| Compound | Symmetry | Case | Functional | Result |
|---|---|---|---|---|
| Au₇Ag₅ | C2/m, no. 12 | neutral silver vacancy defect (Vac_Ag) (next to 4 Ag and 8 Au), 36-atom simulation cell | r²SCAN+SOC | density of states N(E) averaged over approximately E_F ± 0.4 eV 0.262 states/eV per atom |
| Ti₂C | Fd3̄m, no. 227 | - | optB88-vdW | density of states N(E) averaged over approximately E_F ± 0.4 eV 0.564 states/eV per atom |
| MgSc₂Mn | P4/mmm, no. 123 | - | DFT-PBEsol | density of states N(E) averaged over approximately E_F ± 0.4 eV 0.999 states/eV per atom; spin polarization around the Fermi energy -39.73 %; maximum atom-resolved spin moment 1.110 μB |
| Ca₅Au₂ | P1̄, no. 2 | strontium on the calcium site (Sr_Ca) (3-fold site), 1 of 20 replaced | DFT-PBEsol | density of states N(E) averaged over approximately E_F ± 0.4 eV 0.840 states/eV per atom |